## Amm2 BaTiO3(100) on I-42m Cu2CdSiTe4(001)
r²SCAN+rVV10 with HSE06 band edges results
valence band offset (BaTiO3 relative to Cu2CdSiTe4): -2.85 eV
conduction band offset (BaTiO3 relative to Cu2CdSiTe4): -0.477 eV

## film of orthorhombic LaCrO3(100) on cubic Si(110), lattice match 2
r²SCAN+rVV10 with HSE06 band edges results
valence band offset (LaCrO3 relative to Si): -2.35 eV
conduction band offset (LaCrO3 relative to Si): 0.944 eV

## film of tetragonal Ca2ZnN2(001) on rhombohedral GaF3(01-12)
r²SCAN+rVV10 with HSE06 band edges results
valence band offset (Ca2ZnN2 relative to GaF3): 7.18 eV
conduction band offset (Ca2ZnN2 relative to GaF3): 1.02 eV

## I-42d CuGaS2(101) on P21/m TiS3(10-1)
r²SCAN+rVV10 with HSE06 band edges results
valence band offset (CuGaS2 relative to TiS3): 0.0480 eV
conduction band offset (CuGaS2 relative to TiS3): 1.15 eV

## film of orthorhombic MoO3(100) on TiO2(112) (I41/amd)
r²SCAN+rVV10 with HSE06 band edges results
valence band offset (MoO3 relative to TiO2): -1.78 eV
conduction band offset (MoO3 relative to TiO2): -2.17 eV

## film of cubic NdN(100) on tetragonal SnO2(100)
r²SCAN+rVV10 with HSE06 band edges results
remark: 4f levels left out
valence band offset (NdN relative to SnO2): 3.57 eV
conduction band offset (NdN relative to SnO2): 1.21 eV

## film of cubic ZnS(110) on monoclinic TiS3(10-1)
r²SCAN+rVV10 with HSE06 band edges results
valence band offset (ZnS relative to TiS3): -0.926 eV
conduction band offset (ZnS relative to TiS3): 1.39 eV

## film of tetragonal AgInSe2(103) on cubic BaO(100)
r²SCAN+rVV10 with HSE06 band edges results
valence band offset (AgInSe2 relative to BaO): 0.299 eV
conduction band offset (AgInSe2 relative to BaO): -2.04 eV

## film of monoclinic Y2Si2O7(110) on cubic AlSb(110)
r²SCAN+rVV10 with HSE06 band edges results
valence band offset (Y2Si2O7 relative to AlSb): -4.07 eV
conduction band offset (Y2Si2O7 relative to AlSb): 0.993 eV

## film of trigonal HfSe2(0001) on cubic CeO2(111)
r²SCAN+rVV10 with HSE06 band edges results
valence band offset (HfSe2 relative to CeO2): 0.800 eV
conduction band offset (HfSe2 relative to CeO2): -1.68 eV

## film of orthorhombic MgTe2O5(110) on cubic PbS(110), lattice match 2
r²SCAN+rVV10 with HSE06 band edges results
valence band offset (MgTe2O5 relative to PbS): -1.00 eV
conduction band offset (MgTe2O5 relative to PbS): 1.82 eV

## film of tetragonal ZnIn2Se4(100) on cubic Si(110), lattice match 2
r²SCAN+rVV10 with HSE06 band edges results
valence band offset (ZnIn2Se4 relative to Si): -0.690 eV
conduction band offset (ZnIn2Se4 relative to Si): 0.0107 eV

## film of orthorhombic KAs(010) on trigonal HfSe2(0001)
r²SCAN+rVV10 with HSE06 band edges results
valence band offset (KAs relative to HfSe2): 0.689 eV
conduction band offset (KAs relative to HfSe2): 1.04 eV

## film of rhombohedral KSmS2(10-11) on tetragonal CuGaS2(110)
r²SCAN+rVV10 with HSE06 band edges results
remark: 4f levels left out
valence band offset (KSmS2 relative to CuGaS2): -0.575 eV
conduction band offset (KSmS2 relative to CuGaS2): 0.332 eV

## P63/mmc WSe2(0001) on Pmc21 InGaN2(010) [wurtzite (10-10)]
r²SCAN+rVV10 with HSE06 band edges results
valence band offset (WSe2 relative to InGaN2): 0.264 eV
conduction band offset (WSe2 relative to InGaN2): 0.0850 eV

## film of cubic ZnGa2O4(100) on cubic Th3P4(100)
r²SCAN+rVV10 with HSE06 band edges results
valence band offset (ZnGa2O4 relative to Th3P4): -3.70 eV
conduction band offset (ZnGa2O4 relative to Th3P4): 0.176 eV